Q: What does PET-OMAD-S (machine-learned potential) give for AuCu2AsSe3S in Cm (+3% axial strain in the [001] direction)?
A: The elastic strain energy is 1.565 meV atom⁻¹ and the applied uniaxial stress (σ > 0 for tension) is 0.773 GPa.

Q: What does LDA give for gray arsenic (-2.4% axial strain in the [1-100] direction)?
A: The elastic strain energy is 4.144 meV atom⁻¹ and the applied uniaxial stress (σ > 0 for tension) is -2.777 GPa.

Task: estimate the GFN1-xTB (tight binding) result for GaAl2As2P in Cm (+3.6% strain along the [100] axis, no transverse cell relaxation).
Answer: elastic strain energy 10.15 meV atom⁻¹ and applied uniaxial stress (σ > 0 for tension) 3.939 GPa

Task: estimate the PET-OMAD-S (machine-learned potential) result for TiPtPd2Si4 in Pm (shear strain of +2.25% between the [010] and [001] directions).
Answer: elastic strain energy 1.759 meV atom⁻¹ and τ_shear 1.676 GPa

Task: estimate the vdW-DF-cx result for CaSrNF in R3m (+0.5% (0001) biaxial strain).
Answer: elastic strain energy 0.468 meV atom⁻¹ and mean in-plane stress (negative in compression) 0.804 GPa

Q: What does MACE-MPA-0 (machine-learned potential) give for Pb2SeTe in P4mm (+1% strain along the [001] axis, no transverse cell relaxation)?
A: The elastic strain energy is 0.612 meV atom⁻¹ and the applied uniaxial stress (σ > 0 for tension) is 0.573 GPa.

Task: estimate the Stillinger-Weber (force field) result for Cd6S5Te in P3m1 (-0.75% biaxial strain in the (0001) plane).
Answer: elastic strain energy 1.174 meV atom⁻¹ and mean in-plane stress (negative in compression) -0.983 GPa

Q: What does PET-OMAD-S (machine-learned potential) give for Ga4SbAs3 in P-43m (+1.5% axial strain in the [110] direction)?
A: The elastic strain energy is 1.520 meV atom⁻¹ and the applied uniaxial stress (σ > 0 for tension) is 1.335 GPa.

Task: estimate the PET-OMAD-S+D3(BJ) (machine-learned potential) result for Sb4S3Se3 in Pm (+2.4% (001) biaxial strain).
Answer: elastic strain energy 7.721 meV atom⁻¹ and mean in-plane stress (negative in compression) 2.109 GPa

Task: estimate the EAM (force field) result for hcp Fe in P63/mmc (+3% uniaxial strain along [11-20], other dimensions held).
Answer: elastic strain energy 4.165 meV atom⁻¹ and applied uniaxial stress (σ > 0 for tension) 3.243 GPa

Q: What does PBE give for BaPbSn2O6 in Amm2 (-1.6% (001) biaxial strain)?
A: The elastic strain energy is 6.754 meV atom⁻¹ and the mean in-plane stress (negative in compression) is -4.641 GPa.

Q: What does PET-OMat-S (machine-learned potential) give for RbSr3AsSe2 in P4/mmm (-3% biaxial strain in the (001) plane)?
A: The elastic strain energy is 14.50 meV atom⁻¹ and the mean in-plane stress (negative in compression) is -2.258 GPa.

Q: What does SevenNet-0 (machine-learned potential) give for ZrTiN2 in R-3m (-3.6% (0001) biaxial strain)?
A: The elastic strain energy is 29.94 meV atom⁻¹ and the mean in-plane stress (negative in compression) is -12.96 GPa.

Task: estimate the PBEsol result for TiSiC2 in P3m1 (-1.6% axial strain in the [11-20] direction).
Answer: elastic strain energy 2.923 meV atom⁻¹ and applied uniaxial stress (σ > 0 for tension) -4.736 GPa

Q: What does r2SCAN give for a nanosheet of germanium(II) selenide (under an in-plane biaxial strain of -0.5%)?
A: The elastic strain energy is 0.662 meV atom⁻¹ and the mean in-plane 2D stress (positive = tensile) is -0.251 N/m.

Task: estimate the MACE-MPA-0 (machine-learned potential) result for scandium orthoaluminate in R3c (+3.6% strain along the [11-20] axis, no transverse cell relaxation).
Answer: elastic strain energy 14.24 meV atom⁻¹ and applied uniaxial stress (σ > 0 for tension) 12.32 GPa

Q: What does PBE give for β-tridymite silicon(IV) oxide in P63/mmc (-1.6% (10-10) biaxial strain)?
A: The elastic strain energy is 6.423 meV atom⁻¹ and the mean in-plane stress (negative in compression) is -3.543 GPa.

Task: estimate the EAM (force field) result for alpha-titanium in P63/mmc (+2.25% strain along the [0001] axis, no transverse cell relaxation).
Answer: elastic strain energy 4.648 meV atom⁻¹ and applied uniaxial stress (σ > 0 for tension) 3.526 GPa

Q: What does Stillinger-Weber (force field) give for Hg7SeSTe5 in Cm (+0.75% (001) biaxial strain)?
A: The elastic strain energy is 0.772 meV atom⁻¹ and the mean in-plane stress (negative in compression) is 0.522 GPa.

Q: What does PET-OMat-S (machine-learned potential) give for ZrHf2C2Si in P3m1 (-1.2% (0001) biaxial strain)?
A: The elastic strain energy is 4.866 meV atom⁻¹ and the mean in-plane stress (negative in compression) is -4.439 GPa.

Q: What does SevenNet-0 (machine-learned potential) give for TiNb3Ru4 in P4/mmm (-3.6% (001) biaxial strain)?
A: The elastic strain energy is 9.663 meV atom⁻¹ and the mean in-plane stress (negative in compression) is -2.364 GPa.

Task: estimate the r2SCAN result for MgZn3S2Se2 in P3m1 (-2.25% axial strain in the [0001] direction).
Answer: elastic strain energy 3.603 meV atom⁻¹ and applied uniaxial stress (σ > 0 for tension) -2.319 GPa

Q: What does PBE give for Ba2SrTi3O9 in Pmm2 (-2.4% axial strain in the [001] direction)?
A: The elastic strain energy is 1.808 meV atom⁻¹ and the applied uniaxial stress (σ > 0 for tension) is -1.785 GPa.

Q: What does PET-OMat-S (machine-learned potential) give for Mg4VN4 in P-43m (+2.4% biaxial strain in the (110) plane)?
A: The elastic strain energy is 10.93 meV atom⁻¹ and the mean in-plane stress (negative in compression) is 5.743 GPa.